When the reaction (O)2Zr(NMe2)2* + H2O → (O)2Zr(NMe2)(OH)* + HNMe2 (co-reactant's ligand exchange; following O-H* + Zr(NMe2)4 → O-Zr(NMe2)3* + HNMe2 and then O-H* + O-Zr(NMe2)3* → (O)2Zr(NMe2)2* + HNMe2; the grafted Zr is bonded to two O and one OH of the surface) on a-SiO2 at a surface coverage of 4.1 OH/nm² (1.45 nm² cell) is calculated with transition-state theory on HSE06-D3(BJ)//r2SCAN+rVV10 (remark: r2SCAN+rVV10 missed its lab check on barriers; a barrierless path may exist; one patch of a glass that a learned potential made), the log10 of the barrier-crossing rate in s⁻¹ per vacant site from the gas phase at 300 °C and 1 Torr is 4.8, the log10 of the barrier-crossing rate in s⁻¹ per vacant site from the gas phase at 400 °C and 1 Torr is 4.4, the lg(k/s⁻¹) for passage over the barrier from the adsorbed state at 100 °C is 7.9, the lg(k/s⁻¹) for passage over the barrier from the adsorbed state at 200 °C is 9.0, the lg(k/s⁻¹) for passage over the barrier from the adsorbed state at 300 °C is 9.6 and the lg(k/s⁻¹) for passage over the barrier from the adsorbed state at 400 °C is 10.1.